First-principles data

| Compound | Space group | Method | Permittivity at 633 nm (ε1) | Permittivity at 633 nm (ε2) |
|---|---|---|---|---|
| ZrRuSb | F-43m | DFT-r2SCAN | 6.8 | 5.7 |
| CsCl-type NiGa | - | DFT-r2SCAN | 1.9 | 9.4 |
| La2Pt3CuSb4 | P-4m2 | DFT-r2SCAN | 5.6 | 18 |
| FeCo5In4 | P4/mmm | DFT-r2SCAN | 6.5 | 20 |